Calculated properties

At the BEEF-vdW on rescaled rev-vdW-DF2 geometries level, Si-terminated NiSi2(111) with one Ni atom 0.7 Å below the surface replaced by Hf (remark: the same calculation in rev-vdW-DF2 missed its lab check on pure metals) shows a Hf-for-Ni substitutional energy E_subst (reference states: pure solid Hf, pure ferromagnetic solid Ni) of 1.24 eV.
According to optB88-vdW//rev-vdW-DF2, the surface dissociation step CHNH2* + * → CNH2* + H* on Al/Sc-terminated Al3Sc(111) (remark: not checked against measurements) has a reaction energy at infinite separation of the adsorbed species of 0.42 eV.
At the ωB97M-V/SMD//B3LYP-D4 level, the aqueous oxidation of the Ge-Sn bond of GeH2(OH)-SnH3 (a cluster model of GeSn) by peracetic acid (3 further explicit waters, etchant at 1 mol/L, one-step oxidation) (remark: this method missed its lab check; the change with temperature is unreliable; B3LYP-D4 and ωB97M-V disagree, so the saddle may be misplaced; probably too high, as this functional overestimates saddles with a long O-O bond) shows a Gibbs free energy barrier at 80 °C (largest rise from the reactants or any preceding minimum) of 132.9 kJ mol⁻¹ and a log10 of the reaction rate per bond in 1/s from the Eyring equation at 80 °C with 1 M etchant of -6.8.
According to PBE0-D3(BJ)//ωB97X-D3(BJ), the gas-phase dissociative ionization e⁻ + Mo(NtBu)2H → Mo(NtBu)H⁺ + NtBu + 2 e⁻ (remark: not checked against measurements; the double hybrid and the other functionals disagree) has a thermochemical reaction threshold ΔE(0 K) of 11.11 eV.